With DFT-PBEsol, we obtain for Fr2TlScCl6 (Fm-3m) a bulk modulus of 22 GPa. With DFT-r2SCAN, we obtain for Ta3Pd (#223) a bulk modulus of 220 GPa. Calculations on Zr4CN3 (#10) with MACE-MPA-0 (machine-learned potential) yield a bulk modulus of 224 GPa. With PET-OMAD-S (machine-learned potential), we obtain for Ga7P3As4 (#160) a bulk modulus of 70 GPa. With PET-MAD-S 1.6+D3(BJ) (machine-learned potential), we obtain for Mg2SeTe (P4/mmm) a bulk modulus of 57 GPa. Calculations on BaSrTe2O8 (#148) with DFT-HSE06 yield a bulk modulus of 36 GPa. With PET-OMat-S (machine-learned potential), we obtain for CuAsTe (#164) a bulk modulus of 56 GPa. Calculations on B2Ga2Al3P7 (#160) with GFN1-xTB (tight binding) yield a bulk modulus of 87 GPa. Calculations on K3RbAg2Bi2 (Pm) with LC-ωPBE yield a bulk modulus of 18 GPa. With DFT-PBEsol, we obtain for Mg3Ir2PtIn3 (#189) a bulk modulus of 118 GPa. Calculations on Mg2NiPd (#225) with DFT-PBEsol yield a bulk modulus of 101 GPa. With DFT-PBEsol, we obtain for ScW5 (#65) a bulk modulus of 250 GPa.